Calculated properties

formula & space group & method & remark & ΔE$_{mix}$ vs. Cm GaAl$_{3}$N$_{4}$ and Cm BAl$_{3}$N$_{4}$ [meV atom⁻¹] \\
\hline
GaBAl$_{6}$N$_{8}$ & Cm & r2SCAN & doubtful: it includes the strain energy of another functional's geometry & 12.17 \\